Ba3VBS7 in Pnma; r2SCAN+rVV10 shifted to the HSE06 gap; n_a(589 nm): 2.46; RI at 589 nm (along b): 2.62; n (E ∥ c, λ = 589 nm): 2.61
Sr2NiCu3Si2 in P3m1; r2SCAN; stiffness coefficient c11: 188 GPa; stiffness coefficient c12: 61.0 GPa; stiffness coefficient c13: 20.2 GPa; stiffness coefficient c33: 119 GPa; stiffness coefficient c44: 16.0 GPa; stiffness coefficient c14: 1.4 GPa
PtTm₂ in Pnma, #62; r2SCAN; Drude plasma frequency: 2.53 eV; Fermi-surface rms average of v_F: 2.66 ×10⁵ m/s; resistivity–mean free path product (ρλ): 21.9 ×10⁻¹⁶ Ω m²; minimum plasma energy ħω_p: 1.77 eV; largest principal value of ω_p: 3.15 eV; ρλ product along the best axis: 14.3 ×10⁻¹⁶ Ω m²
SbOF in Pbca; r2SCAN+rVV10 shifted to the HSE06 gap; n_a(589 nm): 1.98; RI at 589 nm (along b): 1.97; n (E ∥ c, λ = 589 nm): 2.05